| Crystal | Theory | Remark | Segregation energy from the energetically most favorable site in bulk aluminum (negative if exothermic) [eV] |
|---|---|---|---|
| diffusion of Ti within the plane of the Σ3 (111)/[1-10] symmetric tilt GB of FCC Al | r2SCAN meta-GGA | this method missed its lab check | -0.01 |